Computed values

Al₄Ni₃Ru (#123) | OFR2 | formation energy per atom -0.67 eV per atom
Hg₂Be₃SSe₄ (#160) | DFT (PBEsol) | min. optical phonon freq. at Γ (imag. as negative) 10.66 cm⁻¹
Au₂YSi₂ (#139) | DFT (r2SCAN) | bulk resistivity × MFP, c direction 15.74 10⁻¹⁶ Ω m²
NbScP₂ (#166) | TM | calculated bandgap 0.00 eV
PtIr₂ (#71), in the Ir₂Ni lattice | DFT (r2SCAN) | DOS within ~0.2 eV of EF 0.939 states/eV per atom | average vF 5.710 10⁵ m/s | Drude plasma energy ħω_p averaged over directions 9.125 eV | product of resistivity and electron mean free path, averaged over directions 4.271 10⁻¹⁶ Ω m²
LaBaTe₂ (#123) | hybrid DFT (HSE06) (remark: doubtful: it includes the strain energy of another functional's geometry) | formation energy per atom -1.85 eV per atom
Pt₄CrHf (#47), in the HfMoPt₄ lattice | DFT (r2SCAN) | DOS within ~0.2 eV of EF 0.723 states/eV per atom | spin polarization ratio near the Fermi energy 39.54 % | highest spin moment of any atom 3.127 μ_B
Pd₃Na₂ (#12) | PET-OMat-S (machine-learned potential) | volume per atom 21.1 Å³ per atom
NiRuSc₂ (#123) | DFT (PBEsol) | single-crystal elastic constant C13 82.81 GPa | single-crystal elastic constant C33 239.9 GPa | single-crystal elastic constant C44 53.08 GPa | Poisson's ratio (Voigt–Reuss–Hill average) 0.296 | longitudinal sound velocity vl (polycrystalline) 5.807 km s⁻¹ | polycrystalline transverse sound velocity 3.126 km s⁻¹
MoW₂S₅Se (#8) | HSE06+D3(BJ) | calculated bandgap 1.27 eV
caesium zirconium chloride (#164) | DFT (r2SCAN) (remark: without LO-TO splitting) | highest optical phonon frequency at Γ 320 cm⁻¹
Al₂Ga₂N₃As (#156), at p = 5 GPa | DFT (r2SCAN) | lattice parameter a 3.266 Å | c 11.08 Å | ρ 5.036 g/cc | average nearest-neighbor distance 1.977 Å | minimum distance from Al to its nearest neighbors 1.893 Å | maximum distance from Al to its first-shell neighbors 1.948 Å
Sr2Sc (R-3m) | hybrid DFT (HSE06) | volume per atom 42.7 Å³ per atom
AlWMoTi (#99) | WC | DOS within ~0.2 eV of EF 0.580 states/eV per atom | average vF 2.855 10⁵ m/s
TiAl7 (Fm-3m) | EAM (force field) | volume per atom 16.9 Å³ per atom
ZnK₂MgF₆ (#225) | DFT (PBEsol) (remark: without LO-TO splitting) | highest optical phonon frequency at Γ 513 cm⁻¹